formula; space group; method; result
Y4Cu6MnS10; P-1, no. 2; r2SCAN; "bulk over shear modulus 2.24; longitudinal sound speed 5.38 km/s; transverse sound speed 2.85 km/s; mean sound speed 3.18 km/s; Debye temperature 363 K; minimum lattice thermal conductivity 0.90 W/(m K)"
LaY2Al3; P4/mmm, no. 123; r2SCAN; "field gradient Vzz (La) -5.69 ×10²¹ V/m²; field gradient's asymmetry (La) 0.00; quadrupole coupling size (La) 28.4 MHz; highest NQR line (La) 6.08 MHz; field gradient Vzz (Y) 1.04 ×10²¹ V/m²; field gradient's asymmetry (Y) 0.00"
Pd6Ag5As; Immm, no. 71; r2SCAN; "nearest neighbours (Pd–As) 2.49 Å; nearest neighbours (Pd–Ag) 2.72 Å"
Ag5AsS5; C2/m, no. 12; r2SCAN; bulk modulus 58 GPa
Zr2CuGa2; P4/mbm; r2SCAN; "interband ε2 (0.5 eV) 50; interband ε2 (0.75 eV) 28; interband ε2 (1 eV) 26; interband ε2 (1.25 eV) 26; interband ε2 (1.5 eV) 29; interband ε2 (2 eV) 22"
LaCuF6; R-3, no. 148; r2SCAN; "gap slope with pressure -15.6 meV/GPa; calculated gap slope with log volume 0.32 eV; calculated least direct gap slope with log volume 0.33 eV; log moment slope with log volume -0.03; hydrostatic bulk modulus 20.7 GPa"
Na2InSbCl6; R3, no. 146; r²SCAN shifted to the HSE06 gap with spin–orbit coupling; "onset of direct absorption at 1 per μm 3.23 eV; calculated onset above band gap 0.04 eV; onset of direct absorption at 10 per μm 3.48 eV; direct absorption at 589 nm 0.00 per μm; efficiency of an ideal solar cell 0.5 μm thick by direct absorption 2.6 %"
orthorhombic CsPbBr3; -; r²SCAN+rVV10; "mean Bader basin volume (Cs) 40.2 Å³; mean Bader basin volume (Pb) 24.7 Å³; mean Bader basin volume (Br) 42.5 Å³"
Ba2Bi2O5; P4/mmm, no. 123; r2SCAN; "nearest neighbours (Bi–O) 2.10 Å; nearest neighbours (Ba–O) 2.94 Å"
K3Ho(PO4)2; P21/m, no. 11; r2SCAN; "elastic constant (C44) 33.7 GPa; elastic constant (C55) 33.9 GPa; elastic constant (C66) 25.0 GPa; elastic constant (C15) 2.4 GPa; elastic constant (C25) 4.3 GPa; elastic constant (C35) 5.5 GPa"
CaNiSc4O8; R3m, no. 160; r²SCAN+U; "field gradient Vzz (Ca) 0.68 ×10²¹ V/m²; field gradient's asymmetry (Ca) 0.00; quadrupole coupling size (Ca) 0.670 MHz; highest NQR line (Ca) 0.143 MHz; field gradient Vzz (Ni) 0.45 ×10²¹ V/m²; field gradient's asymmetry (Ni) 0.00"
ZrHSeI; R3m, no. 160; r²SCAN+rVV10; "gap slope with pressure -39.5 meV/GPa; calculated gap slope with log volume 1.37 eV; calculated least direct gap slope with log volume -0.31 eV; hydrostatic bulk modulus 34.7 GPa"